DFT results

Within rev-vdW-DF2, Zr₂AsN [P4/mmm, No. 123] (remark: doubtful: it includes the strain energy of another functional's geometry) is found to have a formation energy of -0.98 eV/atom.

TiRh (010) [Cmcm, No. 63] (film thickness 9.3 Å) was studied in HISS, where its work function Φ equals 4.25 eV.

Within DFT-PBEsol, a substitutional P impurity at the N site (P(N)) (next to 3 Nb and 3 Zr) in Zr₂TaNb₃N₆ [Pm, No. 6] (1 in every 12 substituted) (remark: doubtful: it relaxed to a cell whose proportions differ from the given one's by over 8%) is found to have a density of states within about 0.4 eV of the Fermi energy of 0.345 states/eV per atom.

Y₄HfRh₅ (110) [P4/mmm, No. 123] (film thickness 9.4 Å) was studied in r²SCAN+D3(BJ), where its density of states within about 0.2 eV of the Fermi energy equals 0.645 states/eV per atom.

Within DFT (r2SCAN), the (100) surface of Cs2GeF2Cl4 [I4/mmm] (14.0 Å film) is found to have a theoretical energy band gap of 3.59 eV.

Within SevenNet-l3i5 (machine-learned potential), a neutral P-on-Cr antisite defect (P(Cr)) in CrPd₅P [P4/mmm, No. 123] (28-atom simulation cell, with respect to the elemental phases) is found to have a ΔEf of -0.18 eV.

Within DFT-PBEsol, the (001) surface of SrAu3Sn2 [C2/m] (13.2 Å film) is found to have a work function Φ of 3.57 eV.

SrPtGe (001) [P2₁3, No. 198] (film thickness 6.6 Å) was studied in DFT-PBEsol, where its surface formation energy equals 1.07 J/m².

A neutral Mn vacancy (V(Mn)) in MnCo₂Sn [P4/mmm, No. 123] (32-atom simulation cell, with respect to the elemental phases) was studied in PET-OMat-S (machine-learned potential), where its ΔEf equals 2.01 eV.

Sr2Ag2In [P4/mbm] was studied in PET-MAD-S 1.6 (machine-learned potential), where its C44 equals 22.92 GPa and its Poisson's ratio (Voigt–Reuss–Hill average) equals 0.320.

Ge substituting for Bi in YBiO3 [C2/c] (1 in 8) was studied in r²SCAN+rVV10 (remark: doubtful: it includes the strain energy of another functional's geometry), where its substitution energy E_sub equals 0.55 eV.

Within HSEsol, Cu₂Zn₃ (100) [Fdd2, No. 43] (film thickness 8.7 Å) is found to have a density of states within about 0.2 eV of the Fermi energy of 0.259 states/eV per atom.

CoCu₂Al₂ (110) [I4mm, No. 107] (film thickness 4.2 Å) was studied in r²SCAN+rVV10, where its work function Φ equals 4.68 eV.

Within HSEsol, Zr₂V₃Al [R3̄m, No. 166] is found to have a density of states within about 0.4 eV of the Fermi energy of 1.169 states/eV per atom.

Ca4Mg3 [I4/mmm] was studied in DFT (r2SCAN), where its volume equals 33.4 Å3/atom.

Within hybrid DFT (HSE06), PbSnTe₂ (112̄0) [R3̄m, No. 166] (film thickness 11.2 Å) is found to have an ionization potential (IP) of 4.56 eV.

SrCuBi [P6̄m2, No. 187] was studied in hybrid DFT (HSE06) (remark: doubtful: it includes the strain energy of another functional's geometry), where its formation energy equals -0.64 eV/atom.

A substitutional Sc impurity at the Ag site (Sc(Ag)) in φ-AgIn₂ [I4/mcm, No. 140] (1 in every 8 substituted) was studied in DFT (r2SCAN), where its density of states within about 0.4 eV of the Fermi energy equals 0.419 states/eV per atom.

A substitutional Ge impurity at the Al site (Ge(Al)) (next to 6 Al, 4 Cu and 4 Rh) in RhCu₂Al₃ [P4/mmm, No. 123] (1 in every 12 substituted) was studied in r²SCAN-L (remark: doubtful: it includes the strain energy of another functional's geometry), where its substitution energy E_sub equals 1.67 eV.

LaGa₃ (010) [C2/m, No. 12] (film thickness 10.6 Å) was studied in DFT (r2SCAN), where its work function Φ equals 3.75 eV.

A neutral Hf vacancy (V(Hf)) in HfZrN₂ [Pmmn, No. 59] (supercell size: 32 atoms) was studied in DFT (r2SCAN), where its density of states within about 0.4 eV of the Fermi energy equals 0.262 states/eV per atom.

A neutral Ni vacancy (V(Ni)) in PdNiCuIn₂ [P3m1, No. 156] (30-atom simulation cell, with respect to the elemental phases) was studied in MACE-MPA-0 (machine-learned potential), where its ΔEf equals 0.10 eV.

A substitutional Pt impurity at the Ni site (Pt(Ni)) in TiNi₂Cu [P4/mmm, No. 123] (doped with 6.25% platinum) was studied in DFT-PBEsol, where its density of states within about 0.4 eV of the Fermi energy equals 0.525 states/eV per atom.

Within hybrid DFT (HSE06), a neutral Mg-on-Hf antisite defect (Mg(Hf)) in MgY₂HfO₆ [R3, No. 146] (40-atom simulation cell, with respect to the elemental phases) (remark: doubtful: it includes the strain energy of another functional's geometry) is found to have a ΔEf of 9.09 eV.

Within DFT (r2SCAN), the (100) surface plane of KHS (potassium hydrosulfide) [Cmcm, No. 63] (film thickness 4.6 Å) is found to have an electron affinity (EA) of 1.09 eV.

IrNiO₄ [I4₁md, No. 109] was studied in DFT-PBEsol, where its bulk elastic modulus equals 236 GPa.

Within hybrid DFT (HSE06), YTaN₂O (110) [Pmc2₁, No. 26] (film thickness 12.5 Å) is found to have an ionization potential (IP) of 6.49 eV.

Within HISS, MgWRh₂ (110) [P4/mmm, No. 123] (film thickness 10.1 Å) is found to have a theoretical energy band gap of 0.00 eV.

Within DFT-PBEsol, Fe13Ir3 [P4/mmm] is found to have a total magnetic moment per atom of 2.20 μB per atom.

Within hybrid DFT (HSE06), BaIn₃Bi (100) [I4mm, No. 107] (film thickness 7.3 Å) is found to have a theoretical energy band gap of 0.00 eV.

Within Hartree-Fock, a substitutional Ge impurity at the P site (Ge(P)) in CaTiP₂O₈ [C2/m, No. 12] (1 in every 6 substituted) is found to have a M_tot per cell of 1 Bohr magnetons and a maximum site-projected spin moment of 0.866 Bohr magnetons.

UCuO₄ (010) [P2₁/c, No. 14] (film thickness 9.9 Å) was studied in DFT (LDA), where its density of states within about 0.2 eV of the Fermi energy equals 0.606 states/eV per atom.